Calculated properties

compound  case  functional  remark  result
gas-phase dissociative electron attachment e⁻ + GaH2(SMe) → GaH(SMe)⁻ + H  -  B2GP-PLYP-D3(BJ)//ωB97X-D3(BJ)  not checked against measurements  thermochemical onset at 0 K 1.63 eV
H_i defect in amorphous In-Ga-Zn oxide, cation ratio In:Ga:Zn = 1:3:2  model 8 (168 atoms/cell), Fermi level at E<sub>C</sub>, reservoir ½H<sub>2</sub>  DFT-r2SCAN  a learned potential made the glass; the activation energy is too high, to judge by measurements  E<sub>f</sub> + E<sub>m</sub> (lowest formation energy, long-range migration barrier), q = +1 0.32 eV
β-Ga2O3 (C2/m) with F on 2.78% of the O sites (1.6×10²¹ cm⁻³)  periodic array of neutral dopants, site beside 3 Ga (1 of them tetrahedral), at the undoped r2SCAN lattice, site symmetry m, no spin-orbit coupling  LAK on r2SCAN geometries  not checked against measurements; another form is close in energy, and other methods may prefer it  valence-band shift ΔE<sub>v</sub> relative to the undoped crystal, aligned at the host cores -0.047 eV; unfolded spectral weight of the valence band maximum 93 %; atom-projected weight of F at the valence band edge E<sub>V</sub> 0.1 %; doping-induced conduction band edge shift (aligned at the host cores) -0.138 eV; remaining spectral weight at the bottom of the conduction band 99 %; CBM weight on F 0.8 %
hcp Ru(11-20) under a thin melt-quenched TiN layer  layer of 45 atoms per nm², mean of 2 samples, 80 Å² surface cell  DFT-r2SCAN  a learned potential made the layer  mean Ru-N bond length between added atoms and substrate 2.02 Å; mean Ru-Ti bond length between added atoms and substrate 2.89 Å
amorphous SiO<sub>2</sub> with one OH group per six Si atoms (Si<sub>36</sub>O<sub>75</sub>H<sub>6</sub> model)  reaction Si-OH + HF → Si-F + H2O of one molecule with one Si-OH bond, minimum from a search over such bonds  r2SCAN on r2SCAN+rVV10 geometries  barely checked against measurements; the glass is a bond-switching model; probably about 0.2 eV too low, to judge by coupled cluster on molecules  E(TS) − E(free molecule) − E(empty glass) 0.44 eV
α-quartz SiO2(0001) with 9.7 geminal silanols per nm²  Cl atom (bonded to Al; one of 3 alike) of intact adsorbed AlCl3, coverage 0.70 per nm²  r2SCAN on r2SCAN+rVV10 geometries  -  Bader charge on Cl in the ground state -0.80 e; Bader atomic charge q(Cl) in the core-hole final state, hole charge counted 0.03 e; core-hole-induced increase in the adsorbate's Bader electron count (overestimates CT) 0.07; spread of initial-state Cl 2p3/2 binding-energy shifts over like sites (maximum minus minimum) 0.38 eV
dissociative ionization of gaseous Ni(C<sub>2</sub>H<sub>4</sub>) to Ni + C<sub>2</sub>H<sub>4</sub>⁺ + 2 e⁻ by electron impact  -  B2GP-PLYP-D3(BJ)//ωB97X-D3(BJ)  not checked against measurements  thermochemical onset at 0 K 12.26 eV
alpha-aluminium oxide  substitutional hafnium impurity at the aluminum site, zero charge, 1 unpaired e⁻, directional avg.  HSE06 (partly with r2SCAN force constants) + T-matrix and Boltzmann transport  the same calculation in r2SCAN missed its lab check; leaves out scattering by the defect's spin or reorientation; may not be converged in the phonon mesh; the force constants are rough  κ<sub>L</sub> at 300 K with 1 × 10¹⁷ defects/cm³ 37.3 W/m-K; lattice component of the thermal conductivity at 300 K with 1 × 10¹⁸ defects per cm³ 36.9 W/m-K; lattice thermal conductivity κ<sub>l</sub> (300 K, 1e19 defects/cm³) 34.2 W/m-K; κ<sub>L</sub> at 300 K with 1 × 10²⁰ defects/cm³ 24.4 W/m-K; lattice thermal conductivity (LTC) with 1 × 10^21 defects/cm^3 at T = 300 K 9.92 W/m-K
cyclo[CH(CH3)CH2CH2CH2CH2] adsorbed on Rh(211)  -  r2SCAN+rVV10//rev-vdW-DF2  the same calculation in rev-vdW-DF2 missed its lab check on binding energies; the slab's lower magnetic state isn't used  ΔG<sub>ads</sub> (harmonic approximation, 200 °C, 10 Pa) 0.12 eV; ΔG<sub>ads</sub> (harmonic approximation, 300 °C, 10 Pa) 0.38 eV; ΔG<sub>ads</sub> (harmonic approximation, 400 °C, 10 Pa) 0.64 eV
gas-phase reaction SiMe2Cl2 + NH3 → SiMe2Cl(NH2) + HCl  -  r2SCAN-D4//PBE0-D3(BJ)  not checked against measurements; the saddle lies below the separated products; the barrier from the reactants' complex may be much higher  one-step barrier height in enthalpy at 298 K with respect to the free reactants 37.6 kJ mol⁻¹
gas-phase oxidative addition CuCp + NH3 → CuH(NH2)Cp  -  ωB97M-V//ωB97X-D3(BJ)  this method missed its lab check on transition metals' reaction enthalpies; a species has a lower, rearranged form; a species is a high-lying triplet, not what would really form  H(products) − H(reactants) at 298 K 182.9 kJ mol⁻¹; free enthalpy of reaction Δ<sub>r</sub>G at 100 °C and 1 bar 220.6 kJ mol⁻¹; free enthalpy of reaction Δ<sub>r</sub>G at 200 °C and 1 bar 231.0 kJ mol⁻¹; free enthalpy of reaction Δ<sub>r</sub>G at 300 °C and 1 bar 241.0 kJ mol⁻¹; free enthalpy of reaction Δ<sub>r</sub>G at 400 °C and 1 bar 250.8 kJ mol⁻¹
fcc Al(111) with 8.1 F atoms per nm², deposited at random and annealed  mean of 2 samples, 111 Å² surface cell  r2SCAN + Boltzmann transport  this method missed its lab check  diffusivity of surface scattering, 1 - p (0 if perfectly specular) 0.853; one surface's contribution to (ρ − ρ<sub>0</sub>)d in a thick film 8.08 μΩ cm nm
one Ti dopant at a first-layer Cu lattice site of the Cu(111) slab  -  rev-vdW-DF2  -  signed vertical distance of Ti above the clean slab's top atoms 0.16 Å; Ti displacement from the ideal lattice site 0.16 Å; d<sub>min</sub>(Ti–Cu) 2.57 Å; atoms-in-molecules (AIM) charge of titanium 1.17 e; maximal displacement magnitude among host atoms 0.03 Å
non-crystalline In–Ga–Zn oxide with [In]:[Ga]:[Zn] = 1:1:2  Zn atom (bonded to 4 O; 3.21 Å from the defect) at an O vacancy holding one H (charge +1; as H on metal; the missing O was bonded to 2 Ga and 1 Zn; nearest metals Ga at 1.7 Å, Ga at 1.9 Å, Zn at 2.0 Å, In at 3.2 Å and Zn at 3.4 Å)  LAK on r2SCAN geometries  such values missed their lab check; a learned potential made the glass; the sign means little, as η is near 1  ⁶⁷Zn NMR quadrupolar coupling parameter C_Q -22.0 MHz
zinc-blende SiGe  silicon vacancy neighboring hydrogen in an interstitial position, an ordered alloy, charge -1, spin 1, about C3v symmetry, nucleus: Si with 4 Ge at 2.40 Å, 6.14 Å from the atom with the most spin, mean of 3 alike  r2SCAN on HSE06 geometries  -  spin-up minus spin-down electron count in the atom's Voronoi cell 0.011 electrons
substitutional F on the O site in amorphous In-Ga-O (In:Ga = 1:5)  in place of an O atom that had three Ga nearest neighbors at 1.85, 1.85 and 1.89 Å  HISS  a learned potential made the glass; not checked against measurements; one site in one model; the ion has left its site, so it's more like an interstitial near a neutral vacancy  transition level ε(+1/−1) measured down from the CBM -0.07 eV
reaction Ni(Me-amd)2* → Ni(CH3NC(CH3)NCH2)(Me-amd)* + H* on Ni/Si-terminated NiSi(111)  Me-amd: N,N'-dimethylacetamidinate  RPBE//rev-vdW-DF2  -  E<sub>TS</sub> − E<sub>IS</sub>, with the adsorbed reactant as initial state 1.40 eV; E<sub>TS</sub> − E(gas-phase reactant) -0.96 eV
non-crystalline In–Ga–Zn oxide with [In]:[Ga]:[Zn] = 5:1:6  O atom (bonded to 1 In and 3 Zn; to 1 In and 2 Zn without the defect; 3.29 Å from the defect) at interstitial H (charge -1; as H on metal; nearest metals In at 1.9 Å, In at 1.9 Å, In at 2.8 Å, Zn at 3.0 Å and Zn at 3.2 Å)  DFT-r2SCAN  such values missed their lab check; a learned potential made the glass; usually not the lowest form at this charge  nuclear quadrupole coupling constant C_Q of ¹⁷O 4.44 MHz; η (EFG) 0.68
isolated neutral C–Ge diatomic system  energy: CM frame, scattering: classical, potential: repulsive part, state: lowest found  scalar-relativistic Hartree-Fock  not checked against measurements  σ<sub>m</sub> at 100 eV 2.20 Å²; σ<sub>m</sub> at 300 eV 1.19 Å²; σ<sub>m</sub> at 1000 eV 0.560 Å²; σ<sub>m</sub> at 3000 eV 0.234 Å²
interstitial vanadium inside the layer in free-standing monolayer 2H-MoS2  -  DFT-HSE06  the same atoms are lower as another defect; such values missed their lab check  transition level ε(+1/0) measured from the VBM 0.73 eV; transition level ε(+1/0) measured down from the CBM 1.49 eV; vacuum-referenced (+1/0) charge transition level -5.65 eV; transition level ε(0/−1) measured from the VBM 1.39 eV; transition level ε(0/−1) measured down from the CBM 0.83 eV; vacuum-referenced (0/-1) charge transition level -4.99 eV
Br substituting for one Al atom in the top layer of Al/Co-terminated CoAl(110)  Br does not stay on-site when relaxed  RPBE on rescaled rev-vdW-DF2 geometries  the same calculation in rev-vdW-DF2 missed its lab check on pure metals  energy to replace one aluminum atom with bromine, referred to gaseous HBr less half a molecule of H<sub>2</sub> and to solid aluminum 1.33 eV; energy of segregation from the corresponding site 4.1 Å deep to this site (negative if favorable) -4.59 eV
Sn on P's site in free-standing monolayer phosphorene  -  dielectric-dependent range-separated hybrid r2SCAN  the same atoms are lower as another defect; a charge is only barely stable; such values missed their lab check  transition level ε(+1/0) measured from the VBM 0.05 eV; transition level ε(+1/0) measured down from the CBM 2.10 eV; vacuum-referenced (+1/0) charge transition level -5.71 eV
gallium mononitride  nitrogen on the gallium site, charge +3, spin 1/2, about Cs symmetry, nucleus: Ga with 4 N at 1.93 to 1.95 Å, 1.95 Å from the atom with the most spin  PBEsol on HSE06 geometries  -  ⁶⁹Ga quadrupolar coupling constant C<sub>Q</sub> 10.2 MHz; spin-up minus spin-down electron count in the atom's Voronoi cell 0.001 electrons
hydrogenated a-SiCN containing 39 atom % H (Si<sub>36</sub>N<sub>22</sub>C<sub>28</sub>H<sub>54</sub> supercell)  one NO molecule, at one cell's bottleneck, in a ring of 13 Si, 10 C and 3 N atoms, centred 1.89 Å from the nearest atom of the undisturbed glass, closest contact N to H 2.14 Å, at the transition state  r2SCAN+rVV10  the glass is a bond-switching model; the search can miss sites where the gas takes an electron or reacts  QTAIM charge of the molecule -0.05 e; ratio of the molecule's spin magnetic moment to its gas-phase value 0.97; separation of the bonded atoms in the molecule 1.166 Å; largest atomic displacement u<sub>max</sub> (glass atoms only) 0.77 Å; E<sub>strain</sub> (glass) 0.20 eV